H2 Mg7 O16 Si4 (C2)
functional: GGA-PBE
calculated least direct gap: 4.30 eV

CrOCl (Pmmn)
functional: HSEsol
calculated least direct gap: 3.49 eV
lab value: band gap = 3.2 eV